Computed values

| Formula | Space group | Method | Result |
|---|---|---|---|
| Li2PbO3 | C2/c | hybrid DFT (HSE06) | calculated VBM–CBM gap 2.3 eV |
| Cu6PdZn2 | C2/m, No. 12 | DFT (r2SCAN) | bulk modulus 154 GPa |
| Sr2EuTl3 | P4/mmm | DFT (r2SCAN) | formation energy per atom -0.5 eV/atom |
| Au3La2Sn6 | I4mm, No. 107 | DFT (r2SCAN) | La 5d partial density of states at the Fermi level per eV per La atom 0.64; La 4f partial density of states at the Fermi level per eV per La atom 0.13; Au 5d partial density of states at the Fermi level per eV per Au atom 0.10; Sn 5s partial density of states at the Fermi level per eV per Sn atom 0.053; Sn 5p partial density of states at the Fermi level per eV per Sn atom 0.36 |
| platinum monosilicide | R-3m, No. 166 | DFT (r2SCAN) | elastic modulus c11 222 GPa; elastic modulus c12 172 GPa; elastic modulus c13 130 GPa; elastic modulus c33 243 GPa; elastic modulus c44 69.2 GPa; elastic modulus c14 -32.8 GPa |
| Ni6CuZn5 | Immm | DFT (r2SCAN) | nearest-neighbour bond length d(Ni–Zn) 2.45 angstrom; nearest-neighbour bond length d(Ni–Cu) 2.48 angstrom |
| BiC2NaO6 | Pmc21, No. 26 | r2SCAN shifted to the HSE06 gap | long-wavelength index of refraction 1.85; high-frequency dielectric constant ε∞ 3.41; index of refraction n for 589 nm light 1.88; double refraction at long wavelengths 0.175; double refraction for 589 nm light 0.189; Abbe number 35 |
| AuGa5Ti6 | Immm, No. 71 | DFT (r2SCAN) | elastic modulus c44 105 GPa; elastic modulus c55 77.8 GPa; elastic modulus c66 106 GPa |
| NaUCl5 | C2/c | r2SCAN+U shifted to the HSE06 gap | optical absorption edge at 1 μm⁻¹ (direct transitions only) 4.50 eV; calculated onset energy in excess of the band gap Eg 1.15 eV; optical absorption edge at 10 μm⁻¹ (direct transitions only) 4.82 eV; linear absorption coefficient (direct transitions, 589 nm) 0.00 per μm; limiting efficiency of a 0.5-micrometre-thick solar cell based on the direct absorption spectrum 0.2 % |
| AgMg8Sc2 | P4/mmm, No. 123 | DFT (r2SCAN) | Vzz at the Sc nucleus -1.11 ×10²¹ V/m²; η of the EFG at Sc 0.00; absolute value of eQV_zz/h at the scandium nucleus 5.92 MHz; highest NQR transition frequency for Sc 1.27 MHz; Vzz at the Ag nucleus -5.23 ×10²¹ V/m²; η of the EFG at Ag 0.00 |
| Al28Ti | I-43m, No. 217 | DFT (r2SCAN) | shortest Al–Al bond length 2.58 angstrom; nearest-neighbour bond length d(Ti–Al) 2.92 angstrom |
| K2Co3(SO4)3(OH)2·2H2O | Cmc21, No. 36 | hybrid DFT (HSE06) | largest absolute integrated magnetization in any Co atomic sphere 2.65 μB |